Simulation summary

gaseous AlH2(SH) (name: dihydrido(sulfanyl)aluminium) was studied in binary-encounter-Bethe (BEB) theory on G0W0 levels//ωB97X-D3(BJ) (remark: not checked against measurements), where its total electron-impact ionization cross section at 12 eV equals 0.414 Å², its total electron-impact ionization cross section at 15 eV equals 1.78 Å², its total electron-impact ionization cross section at 20 eV equals 4.10 Å², its total electron-impact ionization cross section at 30 eV equals 6.79 Å², its total electron-impact ionization cross section at 50 eV equals 8.31 Å² and its total electron-impact ionization cross section at 70 eV equals 8.24 Å².
TaAl3 (space group I4/mmm) (D022 structure, under a constant hydrostatic pressure of 4 GPa, in tension along [001], other stresses relaxed, stress and strain counted from the hydrostatic state) was studied in DFT-r2SCAN (remark: past the first instability in r2SCAN), where its strain enthalpy (at 32.5% tensile strain) equals 837.3 meV/atom.
MoS2 (2H, freestanding monolayer, 4% biaxial tension) with Ti in place of one Mo atom was studied in rev-vdW-DF2 (remark: such values missed their lab check), where its transition level above valence band (0/-1) equals 0.54 eV, its transition level below conduction band (0/-1) equals 0.37 eV, its transition level relative to the vacuum level (0/-1) equals -5.40 eV, its transition level above valence band (-1/-2) equals 1.41 eV, its transition level below conduction band (-1/-2) equals -0.50 eV and its transition level relative to the vacuum level (-1/-2) equals -4.53 eV.
Within rev-vdW-DF2, IrF4 adsorbed on the Ir (100) facet is found to have a shortest bond from adsorbate Ir to surface Ir of 2.36 Å, a shortest bond from adsorbate F to surface Ir of 2.28 Å and a Ir-F bond length within the adsorbate of 2.01 Å.
Within DFT-PBEsol, the complex formed by a rhenium substitutional on tungsten and a phosphorus substitutional on selenium (Re_W–P_Se) in 2H-Se2W (2H polytype, at the measured lattice, charge 0, Cs symmetry, local vibrational mode: the 3rd highest of 3) is found to have a harmonic wavenumber of 321 cm-1.
The reaction O-H* + (O)2Al(OiPr)* → (O)3Al* + iPrOH (later ligand exchange; following O-H* + AlMe2(OiPr) → O-AlMe(OiPr)* + CH4 and then O-H* + O-AlMe(OiPr)* → (O)2Al(OiPr)* + CH4; the grafted Al is bonded to two O and one OH of the surface) on (0001)-oriented α-Al2O3 with a hydroxylated surface, 15.3 bridge-bonded OH per nm² (A = 1.37 nm² per surface cell) was studied in r2SCAN+rVV10 (remark: this method missed its lab check on barriers), where its activation barrier equals 0.72 eV, its reverse barrier (from the adsorbed products) equals 0.31 eV and its overall barrier (largest rise from any state to a later one, desorption included) equals 1.90 eV.
An O atom (neighbours Zn at 1.89 Å (which has 4 O), In at 2.16 Å (6 O), In at 2.21 Å (6 O)) in In-Zn-O in the amorphous phase (In:Zn at. ratio 2:1) (quenched, defect-free, sample ID 6, 1 eV broadening applied, energy calibrant: measured ZnO peak) was studied in r2SCAN with half a core hole (remark: not checked against measurements; a learned potential made the glass), where its peak cross-section of the O K-edge absorption (1st of 3 peaks) equals 1.16 Mb, its peak cross-section of the O K-edge absorption (2nd of 3 peaks) equals 0.68 Mb and its peak cross-section of the O K-edge absorption (3rd of 3 peaks) equals 0.71 Mb.
Within ωB97X-D3(BJ), the gas-phase oxidative addition Mo(EtCp)2 + H2O → MoH(EtCp)2(OH) is found to have a reaction entropy at 298 K and 1 bar of -189.8 J/(mol K) and a zero-point contribution to the reaction enthalpy of 12.1 kJ/mol.
One impact of a neutral 25 eV Ar atom on clean MgO(100) (at normal incidence, trajectory 0.62 Å from an outermost O and 1.48 Å from an outermost Mg, 0 K substrate, depths referenced to the uppermost host atom, positive downward, negative above it) was studied in r2SCAN molecular dynamics (remark: one trajectory, not a mean), where its depth of the projectile (at 84.4 fs) equals -0.49 Å, its depth of the projectile (at 122.9 fs) equals -1.75 Å, its depth of the projectile (at 136.2 fs) equals -2.41 Å, its depth of the projectile (at 148.5 fs) equals -3.06 Å and its depth of the projectile (at 172.2 fs) equals -4.35 Å.
V on Ti's site in amorphous Ti38B25N37 (mean over sites) was studied in PBEsol on r2SCAN geometries (remark: not checked against measurements; a learned potential made the glass; sites were chosen for an easy hop of the host's atom), where its binding energy to a neighbouring Ti vacancy (positive if they attract) equals -0.28 eV, its barrier to hop into a neighbouring Ti vacancy equals 1.36 eV and its activation energy of the vacancy hop relative to Ti's own (barrier difference less binding) equals 0.39 eV.
Within DFT-r2SCAN, an O atom (bonded to 1 Ga and 3 Zn; to 4 Zn without the defect; 3.56 Å from the defect) at an O vacancy (charge +2; the missing O was bonded to 1 Ga and 2 Zn; nearest metals Zn at 1.9 Å, Ga at 2.4 Å, Zn at 2.4 Å, Ga at 2.7 Å and Zn at 2.8 Å) in Ga-Zn-O in the amorphous phase (Ga:Zn at. ratio 1:1) (remark: not checked against measurements; a learned potential made the glass; without the cell's charged background, about 0.2 eV higher per unit of positive charge; with the core hole its sign may differ) is found to have an initial-state O 1s binding-energy shift (relative to its element's mean in the defect-free film) of -0.33 eV and an initial-state O 1s binding-energy shift (relative to the same atom without the defect) of 0.25 eV.
Within B3LYP-D4/C-PCM, the third transition state in the aqueous cleavage of the Si-N bond of Si(NH2)F2-N(SiH3)2 (a cluster model of silicon nitride) by OH⁻ with N(CH3)4⁺ (3 further explicit waters, etchant at 1 mol/L, its parts already together, associative path; at this point: H transfer) is found to have a Si-N distance (bond to the leaving group) of 2.007 Å and a magnitude of the imaginary frequency of 750 cm-1.
The ligand transfer O* + SOF2 → O-SOF* + F*, which hands F to a top Zn atom (originally bonded to 3 O) on pristine wurtzite ZnO(10-10) (surface area of 1.34 nm² per cell) was studied in RPBE//r2SCAN+rVV10 (remark: not checked against measurements), where its adsorption energy before reaction (negative if bound) equals -0.15 eV and its reaction energy (from the separated reactants to the product) equals -1.24 eV.
Within HSE06 on r2SCAN geometries, an O atom (bonded to 1 Ga and 3 Zn; 2.91 Å from the defect) (the lower in coupling of 2 such) at interstitial H (charge -1; as a hydroxyl; nearest metals Ga at 2.2 Å, Ga at 2.5 Å, Zn at 2.6 Å, Zn at 2.6 Å and Zn at 2.9 Å) in Ga-Zn-O in the amorphous phase (Ga:Zn at. ratio 1:5) (remark: such values missed their lab check; a learned potential made the glass; it may ionize in a larger cell; metals trap two of the electrons, and in HSE06 such forms are almost never as stable as charge +1) is found to have a quadrupole coupling C_Q of ¹⁷O of -3.91 MHz.
Ag on Zn's site in Zn4SeS3 (space group P-43m) (an ordered alloy, in the growth that favours it most, with chemical potentials relative to the elements of -0.18 eV for Ag and -1.66 eV for Zn) was studied in r2SCAN with HSE06 band edges (remark: not checked against measurements), where its formation energy with Fermi level at valence band top (charge +2) equals 1.86 eV and its formation energy with Fermi level at valence band top (charge -1) equals 1.95 eV.
cubic SrTiO3 (Pm-3m) with Ge on 6.25% of the Ti sites (1.0×10²¹ cm⁻³) (periodic array of neutral dopants, at the undoped r2SCAN lattice, no spin-orbit coupling) was studied in DFT-r2SCAN (remark: not checked against measurements), where its number of free carriers per dopant in the host's bands equals 0.00.